Ag2TlBiCl6 (R3, No. 146) / r²SCAN / static dielectric constant: 13
AgPbInS3 (Cm) / PBEsol / static dielectric constant: 12
LiCaCoH6 (F-43m, No. 216) / r²SCAN / static dielectric constant: 12
Mg2C (Fm-3m) / PBEsol / static dielectric constant: 17
Rb2Li2CaZnSe4 (C222, No. 21), +1.12% shear deformation between [010] and [001] / PBEsol / static dielectric constant: 11
AgAl3As2Te2 (P-4m2, No. 115) / PBEsol+D3(BJ) (remark: doubtful) / static dielectric constant: 11
CsSbCl6 (caesium hexachloroantimonate) (R-3, No. 148) / PBEsol / static dielectric constant: 7
SrMg2Hf2O7 (I4/mmm, No. 139) / r²SCAN / static dielectric constant: 80
TiSiO4 (titanium orthosilicate) (Cmmm, No. 65) / PBEsol (remark: doubtful) / static dielectric constant: 103; vs measured: Ti0.5Si0.5O2 (alloy): static permittivity = 23 (sol-gel film calcined at 600 C, 0.5 kHz to 13 MHz, approximate)
CdIn2PbO6 (R3, No. 146) / r²SCAN (remark: doubtful) / static dielectric constant: 14
post-perovskite magnesium metasilicate, +2% [010] uniaxial strain, lateral dimensions fixed / PBEsol / static dielectric constant: 16; vs measured: unstrained MgSiO3 (phase not stated): static permittivity = 6 (ceramic, at 1 MHz)
BaPbMo2O8 (I-4) / PBEsol / static dielectric constant: 29
In2AlGa3P6 (P1, No. 1) / r²SCAN / static dielectric constant: 12
Ba2BiTaO6 (C2/m, No. 12), +1% uniaxial strain parallel to [001] / PBEsol / static dielectric constant: 84
Sr3CaSiGeO8 (C2) / PBEsol / static dielectric constant: 10
MgCd2Zn3S6 (P3m1, No. 156) / PBEsol / static dielectric constant: 9